Calculated properties

Compound, Space group, System, Method, Result
trigonal barium calcium magnesium antimonide BaCa2Mg6Sb6, No. 162, -, PET-OMat-S (machine-learned potential), directionally averaged lattice thermal conductivity κL at 300 K 2.724 W/m-K; 300 K lattice thermal conductivity (LTC) transverse to the c axis 2.816 W/m-K; phonon thermal conductivity along the c-axis at 300 K 2.540 W/m-K; directionally averaged lattice thermal conductivity at 300 K without isotope scattering 2.744 W/m-K
tetragonal Cu3AsTe4, No. 121, under uniaxial strain of +2% in the [100] direction, PET-OMat-S (machine-learned potential), volume per atom 27 Å^3/atom